Calculated properties

Compound, Space group, Case, Functional, Remark, Result, experiment
Li2TaNbO6, No. 5, -, DFT-LDA, doubtful: the cell and its end members may not have kept one structure, energy relative to the composition-weighted average of LiNbO3 and LiTaO3 in their C2/m forms 0.552 meV atom⁻¹, -
fluorite-type CoSi2, No. 225, "(110) slab, film 5.6 angstroms in thickness", DFT (r2SCAN), -, E_vac − E_F 4.97 eV, CoSi2 (Fm-3m): work function = 4.62 eV (polycrystal)
AgBiPCl, No. 160, -, r2SCAN+D3(BJ), -, computed E_gap 0.80 eV, -
BiSbSeTe2, Cm, "(010) surface, 8.5 Å film", PBE+D3, -, E_vac − E_CBM 4.00 eV, -
NbWS4, No. 51, "2D slab, 1L", PBE+D3(BJ), -, cleaving energy 0.57 J m⁻², -
VNiF, No. 160, "(11-20) slab, film 3.9 angstroms in thickness", DFT (PBE), -, average nearest-neighbor distance 2.126 Å; separation of the film's two opposite outermost atomic planes 3.067 Å; shortest interatomic distance 1.984 Å, -
LuYIr6B3C, No. 187, -, SevenNet-l3i5 (machine-learned potential), -, volume 13.4 Å^3/atom, -
ε-Cu3Sn, No. 59, "(100) slab, film 8.5 angstroms in thickness", DFT (r2SCAN), -, average nearest-neighbor distance 2.601 Å; separation of the film's two opposite outermost atomic planes 6.836 Å; shortest interatomic distance 2.552 Å, -
TiMoN2O2, C2/m, -, MACE-MPA-0 (machine-learned potential), -, wavenumber of the lowest-lying optical phonon at the Brillouin zone centre (negative if imaginary) 70.76 cm^-1, -
IrCuAl4, No. 97, "neutral iridium vacancy, 24-atom host supercell", DFT (PBE), -, mean outward relaxation of the nearest neighbours around the defect -0.057 Å; maximum atomic displacement in the host lattice 0.162 Å, -
TaNbN2, No. 187, -, PET-OMAD-S (machine-learned potential), -, formation energy per atom -1.36 eV per atom, -
tavorite LiHFePO5, -, "neutral oxygen vacancy (site 5 of 5), 36-atom host supercell", DFT (r2SCAN), not the ground state, total spin moment per cell 20 Bohr magnetons; largest atomic spin magnetic moment 4.165 Bohr magnetons, -
Ge3SSeTe, -, sheet, rev-vdW-DF2, -, computed maximum bandgap in the neighbourhood of the Fermi energy 0.272 eV; computed energy of the lowest unoccupied state relative to the highest occupied state 0.123 eV, -
LiHg3, No. 194, "(0001) slab, film 9.6 angstroms in thickness", DFT (PBEsol), -, surface energy 0.54 J m⁻², -
Sr2TiMnO6, Fm-3m, "neutral Ti vacancy, 40-atom cell", DFT (PBEsol), not the ground state, mean outward relaxation of the nearest neighbours around the defect 0.143 Å; maximum atomic displacement in the host lattice 0.143 Å, -
orthorhombic LaRhO3, -, "(001) slab, film 10.9 angstroms in thickness", DFT (PBEsol), -, ionization energy 4.28 eV, -
Sc3AlN4, No. 139, "tin substitutional on scandium (site 2 of 2), 1-in-12 replacement", DFT (PBE), -, a-axis length 4.449 Å; c lattice constant 8.819 Å; mean dopant–neighbour distance over the 6 closest atoms 2.247 Å; ΔV_atom/V_atom 0.209 %, -
ZnCdTi2O6, No. 146, "neutral zinc vacancy, 40-atom host supercell", PBEsol+U, -, total spin moment per cell 1.958 Bohr magnetons; largest atomic spin magnetic moment 0.115 Bohr magnetons, -
NiSi2, Fm-3m, "(111) surface, 15.7 Å film", DFT (PBE), -, average nearest-neighbor distance 2.340 Å; separation of the film's two opposite outermost atomic planes 13.93 Å; shortest interatomic distance 2.319 Å, -
AlCl3, No. 12, "2D slab, layer count 2", optB88-vdW, -, hole effective mass (harmonic mean over directions) 1.867 m_e, -
MoAsI, No. 160, "2D slab, 1L", PBE+D3(BJ), -, formation energy per atom 0.12 eV per atom, -
InGaP2, No. 31, "(100) slab, film 6.1 angstroms in thickness", HSE06@PBE, -, E_vac − E_CBM 4.12 eV, -
HfTiSi4, Amm2, "(010) surface, 3.6 Å film", PW91, -, DOS near E_F (about ±0.2 eV) 0.901 states/eV per atom, -
Zn2Ge2AsP3, C2, -, r2SCAN+D3(BJ), -, ε(0) 12.6, -